Simulation summary

Task: estimate the r²SCAN with HSE06 band edges result for F on the O site in CaY₂ZrO₆ [No. 146] (9b position, fractional coordinates 0.06, 0.67, 0.27, optimal growth conditions for forming the defect) (remark: further charges may be stable).
Answer: formation energy with Fermi level at valence band top (charge +1) -4.00 eV and formation energy with Fermi level at valence band top (charge 0) 1.22 eV